Computed values

Mg2NNa2O9P3 [No. 198] by r2SCAN => energy separation ΔE to the next valence band 0.00 eV
MgP2 [No. 14] by r2SCAN => first-neighbor distance r(P–P) 2.19 Å, dNN(Mg–P) 2.52 Å
Cs4NaO12Pu3 [No. 229] by r2SCAN shifted to the HSE06 gap => refractive index extrapolated to infinite wavelength 2.15, clamped-ion dielectric permittivity ε(∞) 4.62, real refractive index (589 nm) 2.32, absorption threshold for vertical transitions at α = 1 μm⁻¹ 2.52 eV, calculated energy difference ΔE (absorption onset minus band gap) 0.28 eV, absorption threshold for vertical transitions at α = 10 μm⁻¹ 2.76 eV
Al5P3S3 [Pmm2] by r2SCAN => stiffness coefficient c44 35.1 GPa, stiffness coefficient c55 49.0 GPa, stiffness coefficient c66 16.6 GPa
B3IrTa [No. 63] by r2SCAN => volume-normalised absorption cross-section of a small spherical particle in water over 400–700 nm 12 μm²/μm³, volume-normalised absorption cross-section of a small spherical particle in water over 700–1350 nm 4.5 μm²/μm³
Au3TiZn [No. 12] by r2SCAN => volume magnetization μ0M 0.19 T, spin polarisation at the Fermi level 7 %
Cu2InTm [No. 225] by r2SCAN => 450 nm reflectance 41 %, 550 nm reflectance 54 %, 633 nm reflectance 50 %, 650 nm reflectance 51 %
Cs2TcBr5Cl [I4mm] by r2SCAN+rVV10 shifted to the HSE06 gap => index of refraction at 589 nm for light polarized perpendicular to the c-axis 2.16, real part of the refractive index for E ∥ c at 589 nm 2.08
BaPd4Ga6 [P-6m2] by r2SCAN => mean Bader charge on barium atoms 1.24 e, mean Bader charge on palladium atoms -0.78 e, mean Bader charge on gallium atoms 0.32 e
Ba2GePt6Si [No. 12] by r2SCAN => per-atom electron population of the occupied Ge(4p) states 3.0, centre of gravity of the occupied Ge 4p states with respect to the Fermi energy -3.93 eV, per-atom electron population of the occupied Si(3p) states 2.9, centre of gravity of the occupied Si 3p states with respect to the Fermi energy -4.23 eV
Lu2Zn17 [No. 166] by r2SCAN => ⟨V_Bader⟩(Lu) 16.0 Å³, ⟨V_Bader⟩(Zn) 15.1 Å³
CrMo2 [No. 63] by r2SCAN => N_4d(EF) of Mo in states/(eV·Mo atom) 0.31, N_3d(EF) of Cr in states/(eV·Cr atom) 0.36